Computed values

Crystal; Symmetry; Case; Functional; QTAIM atomic charge of W in the ground state [e]; Shift in the QTAIM atomic charge of W from its value in the defect-free crystal [e]
2H-WSe2; P63/mmc; Re on W's site next to interstitial H, 2H polytype, at the measured lattice, charge 0, atom: W with 1 H at 1.81 Å and 6 Se at 2.52 to 2.58 Å, 1.8 Å from the defect; DFT (r2SCAN); 1.17; 0.09